Computed values

- defect in silicon comprising 1 added As, 2 added C and 2 missing Si (geometry 826125): PBEsol total energy change from the initial state -1.50 eV
- HfO2: monoclinic HfO2 with 1 N, 1 Si and 1 H added, and 1 O removed, in charge state +2, structure adc380: PBEsol total energy change from the initial state -0.36 eV
- ZrO2: monoclinic ZrO2 with 2 N and 3 H added, in charge state +1, structure 5dbeae: r2SCAN meta-GGA total energy change from the initial state -2.03 eV
- SiO2: α-quartz with 1 N and 1 O added, structure 7f287e: PBEsol total energy change from the initial state -0.73 eV
- Al2O3: the α-Al2O3(0001) surface with 2 Al and 2 F added, and 1 O removed, structure dbef3d: PBEsol total energy change from the initial state -0.49 eV
- AlN: AlN with 1 C and 3 O added, and 1 Al and 2 N removed, in charge state −1, structure f61543: PBEsol total energy change from the initial state -6.86 eV
- Ge: germanium with 2 O and 1 Si added, structure e9f225: PBEsol total energy change from the initial state 0.07 eV
- SiC: 4H-SiC with 1 Al and 2 C added, and 2 Si removed, in charge state −1, structure 0d3032: PBEsol total energy change from the initial state -4.34 eV